Simulation summary

According to ωB97X-D3(BJ), the vapor-phase conversion of MoO<sub>2</sub>Br<sub>2</sub> and SiH<sub>2</sub>I<sub>2</sub> into MoO<sub>2</sub>BrI and SiH<sub>2</sub>BrI by exchange of ligands has a Mo–Br bond distance (reacting bond, first reactant) of 2.38 Å, a first-reactant Mayer bond order for the Mo–Br bond that undergoes reaction of 1.03, a q<sub>Hirshfeld</sub>(Mo) in the first reactant of 0.83 e, a reacting Si-I bond distance in reactant 2 of 2.41 Å, a Mayer bond index for the Si-I bond that reacts in the second reactant of 1.18 and a Hirshfeld charge of the silicon atom in the second reactant of 0.24 e. At the ωB97X-D3(BJ) level, the transition state for the gas-phase abstraction reaction MoO<sub>2</sub>Br<sub>2</sub> + SiCl<sub>3</sub> → MoO<sub>2</sub>Br + SiBrCl<sub>3</sub> (on the doublet potential energy surface) shows a breaking Mo–Br bond length of 2.52 Å, a MBO(Mo–Br) for the breaking bond of 0.71, a forming Si–Br bond length of 2.55 Å and a Mayer bond index for the forming Si-Br bond of 0.54. According to ωB97X-D3(BJ), the gas-phase reaction MoO2Br2 + SiH(OSiH3)3 → MoH(O)2Br + SiBr(OSiH3)3 (second reactant: a molecular model of a hydride; surface modeled: silica) has a Mo–Br bond distance (reacting bond, first reactant) of 2.38 Å, a first-reactant Mayer bond order for the Mo–Br bond that undergoes reaction of 1.03, a q<sub>Hirshfeld</sub>(Mo) in the first reactant of 0.83 e, a reacting Si-H bond distance in reactant 2 of 1.47 Å, a Mayer bond index for the Si-H bond that reacts in the second reactant of 0.97 and a Hirshfeld charge of the reacting Si atom in the second reactant of 0.56 e. According to ωB97X-D3(BJ), the gas-phase reaction MoO2Br2 + cyclo[OSiH2OSiH2OSiH2] → MoO2(OSiH2OSiH2OSiH2Br)Br (second reactant: a molecular model of a siloxane ring of three Si; surface modeled: silica) has a Mo–Br bond distance (reacting bond, first reactant) of 2.38 Å, a first-reactant Mayer bond order for the Mo–Br bond that undergoes reaction of 1.03, a q<sub>Hirshfeld</sub>(Mo) in the first reactant of 0.83 e, a reacting Si-O bond distance in reactant 2 of 1.64 Å, a Mayer bond index for the Si-O bond that reacts in the second reactant of 1.11 and a Hirshfeld charge of the reacting Si atom in the second reactant of 0.51 e. At the ωB97X-D3(BJ) level, an intermediate of the gas-phase reaction MoO2Br2 + SiH3OSiOSiH3 → MoO2(SiBr(OSiH3)2)Br (singlet, with both the old and the new bonds; second reactant: a molecular model of a twofold Si, which is a silylene; surface modeled: silica) shows a Mo–Br distance (bond broken in the reaction) of 2.75 Å, a bond order (Mayer) of the Mo–Br bond broken on going from reactants to products of 0.50, a Mo–Si separation for the bond created by the reaction of 2.47 Å, a Mayer bond order of the new Mo–Si bond made by the reaction of 0.87, a Si–Br separation for the bond created by the reaction of 2.32 Å and a Mayer bond order of the new Si–Br bond made by the reaction of 0.82. At the ωB97X-D3(BJ) level, the reactant complex (RC) for MoO<sub>2</sub>Br<sub>2</sub> + SiH(NH<sub>2</sub>)<sub>3</sub> → MoH(O)<sub>2</sub>Br + SiBr(NH<sub>2</sub>)<sub>3</sub> in the gas phase (singlet; second reactant: a molecular model of a hydride on nitride; surface modeled: silicon nitride) shows a Mo–Br distance (bond broken in the reaction) of 2.50 Å, a bond order (Mayer) of the Mo–Br bond broken on going from reactants to products of 0.91, a Si–H distance (bond broken in the reaction) of 1.48 Å, a bond order (Mayer) of the Si–H bond broken on going from reactants to products of 0.98, a Mo–H separation for the bond created by the reaction of 3.41 Å and a Mayer bond order of the new Mo–H bond made by the reaction of 0.00. According to ωB97X-D3(BJ), the formation of MoO<sub>2</sub>(SiBrF<sub>2</sub>)Br from MoO<sub>2</sub>Br<sub>2</sub> and SiF<sub>2</sub> via gas-phase insertion (remark: a species has a lower, rearranged form) has a Mo–Br distance in the product (broken bond) of 3.79 Å, a BO_Mayer(Mo–Br) of the broken bond in the product of 0.07, a new Mo–Si bond length in the product of 2.54 Å, a Mayer bond order of the new Mo-Si bond in the product of 0.90, a new Si–Br bond length in the product of 2.19 Å and a Mayer bond order of the new Si-Br bond in the product of 1.21. At the ωB97X-D3(BJ) level, gaseous MoBr⁻ (septet, anion of: molybdenum monobromide) shows a molybdenum–bromine distance of 2.634 Å.